{"compound": "gas-phase dissociative ionization e⁻ + Ta(CH2SiMe3)Cl4 → TaCl4 + CH2SiMe3⁺ (rearranged) + 2 e⁻", "method": "B2GP-PLYP-D3(BJ)//ωB97X-D3(BJ)", "remark": "not checked against measurements", "thermochemical threshold Eth(0 K) [eV]": 9.22}
{"compound": "(10-10)-oriented AlN functionalized with a single NH2 at every surface Al site and a single H at every surface N site", "system": "reaction N-AlEt2* + NH2 → N-AlEt(CH2CH2)* + NH3 (hydrogen abstraction by a radical; following N-H* + AlEt3 → N-AlEt2* + C2H6; the grafted Al is bonded to one N and one NH2 of the surface), cell area 0.93 nm²", "method": "r2SCAN+rVV10", "vacuum-referenced highest occupied level of the reacted slab once any volatile product has desorbed [eV]": -4.02, "position of the reacted slab's lowest empty electronic state relative to E_vac after release of any product gas [eV]": -1.60, "difference in surface-normal dipole per cell, reacted surface without any gaseous product minus the step's starting surface (positive towards the vacuum) [e Å]": -0.07}
{"compound": "low quartz SiO2(10-10) with 7.6 vicinal hydroxyls per nm²", "system": "Cl atom (bonded to B; accepting an H bond from O; one of 3 alike) of intact adsorbed BCl3, surface coverage 0.76 nm⁻²", "method": "r2SCAN on r2SCAN+rVV10 geometries", "Cl Bader charge (ground state) [e]": -0.70, "Bader charge of Cl with the core hole (hole charge included) [e]": 0.05, "adsorbate Bader electron gain in the core-hole state (overstates charge transfer)": 0.11, "range of initial-state Cl 2p3/2 core-level shifts among like atoms (max − min) [eV]": 0.26}
{"compound": "N on O's site near the interface of amorphous SiO2 on amorphous InGaZnO4", "system": "1.3 Å into the amorphous InGaZnO4 from interface 1", "method": "HSE06 hybrid DFT", "remark": "one site in one model; the glass itself may hold the carrier; includes a wider rearrangement of the stack; an unsure charge correction; this method missed its lab check", "(+5/0) charge transition level above the a-InGaZnO4 VBM [eV]": 2.22, "(+5/-1) charge transition level above the a-InGaZnO4 VBM [eV]": 2.21}
{"compound": "amorphous In-Zn-O with In:Zn = 2:1", "system": "O atom (neighbours In at 2.15 Å (which has 6 O), In at 2.17 Å (5 O), In at 2.28 Å (6 O), In at 2.37 Å (5 O); 2.5 Å from the defect) at an O vacancy (charge +2; the missing O was bonded to 3 In; nearest metals In at 2.3 Å, In at 2.7 Å, In at 2.8 Å, Zn at 2.9 Å and Zn at 3.0 Å)", "method": "r2SCAN with a full core hole", "remark": "such values missed their lab check; a learned potential made the glass; includes a lasting rearrangement of the glass", "shift in the O K-edge absorption threshold with respect to the same atom without the defect [eV]": -0.61, "O K-edge NEXAFS centroid shift referenced to the same atom without the defect [eV]": -0.38}
{"compound": "N loss from adsorbed MoN(PF3)3 to give Mo(PF3)3* and N* on β-Mo2N(001) with Mo/N termination", "method": "harmonic transition-state theory on r2SCAN+rVV10//rev-vdW-DF2", "remark": "the same calculation in rev-vdW-DF2 missed its lab check on barriers; the program warned about an electronic state", "lg(k_fwd/s⁻¹) at 200 °C": 11.6, "lg(k_fwd/s⁻¹) at 300 °C": 11.9, "lg(k_fwd/s⁻¹) at 400 °C": 12.1}
{"compound": "AlAs(110) slab, otherwise clean", "system": "reaction CH3* → CH2* + H* (decomposition of an adsorbed fragment; the group's H moves to a surface Al atom that is two bonds from its site, and its C atom bonds to a surface As atom that is bonded to its site) at two bonded surface atoms (Al-CH3 and As-H), cell area 1.36 nm²", "method": "transition-state theory on rev-vdW-DF2//r2SCAN+rVV10", "remark": "r2SCAN+rVV10 missed its lab check on barriers", "base-10 logarithm of the rate constant in s⁻¹ for crossing the activation barrier at 400 °C": -7.9, "base-10 logarithm of the rate constant in s⁻¹ for crossing the activation barrier at 550 °C": -4.2, "base-10 logarithm of the rate constant in s⁻¹ for crossing the activation barrier at 700 °C": -1.6}
{"compound": "β-Si3N4", "space_group": "P63/m, no. 176", "system": "Ti–Mg complex (Ti_Si–Mg_Si), net spin moment: 0 μB for charge -2, 1 μB for charge -3", "method": "r2SCAN meta-GGA", "remark": "the pair isn't bound at some charges; such energies were too low in their lab check", "E_abs for electron photoemission to the conduction band from q = -3 (vertical) [eV]": 1.28, "vertical luminescence energy for valence-band hole capture, initial defect charge -3 [eV]": 3.71}
{"compound": "zircon (ZrSiO4)", "system": "vacancy on the Zr sublattice, net spin moment: 1 μB for charge -3, 0 μB for charge -4", "method": "DD-r2SCAN", "remark": "one charge is never the lowest (negative U); the carrier changes its orbital on the way; such barriers missed their lab check, and real ones can be far lower", "classical electron capture barrier at charge -3 from the configuration coordinate diagram [eV]": 2.06, "activation barrier for capture of an electron at charge -3, Marcus model [eV]": 2.17, "Eb (Marcus), hole capture, q = -4 [eV]": 0.21}
{"compound": "gaseous AlMe2(hmds)", "system": "name: (bis(trimethylsilyl)amido)dimethylaluminium", "method": "B2GP-PLYP-D3(BJ)//ωB97X-D3(BJ)", "vertical ionization energy [eV]": 8.48}
{"compound": "β-Ga2O3 (010) surface without adsorbates", "system": "C atom (in C2H5; bonded to 3 H and C) of reacted AlEt3 (split into C4H10Al (on Ga and O) and C2H5 (on Ga)), surface coverage 0.73 nm⁻²", "method": "r2SCAN+rVV10", "remark": "the surface is metastable, as it has a lower form; other products may be lower", "distance from C to its nearest bonded H neighbour [Å]": 1.09, "longest C–H bond length [Å]": 1.11, "d(C–C) [Å]": 1.53, "height above the topmost non-hydrogen atom of the adsorbate-free surface [Å]": 2.1}
{"compound": "bare Al(111)", "system": "C atom (in C11H10Co2O5; bonded to 2 C and 2 Co) of the adsorbed product of the step CCTBA → CO* + C11H10Co2O5* (CCTBA dissociates at its Co-C bond), coverage 0.91 per nm²", "method": "r2SCAN ΔSCF on r2SCAN+rVV10 geometries", "remark": "not checked against measurements; the product may have lower forms", "initial-state part of the C 1s shift (relative to C bonded to 2 C and 2 Co in gaseous CCTBA, after adding the adsorbate-free surface's work function) [eV]": 0.02}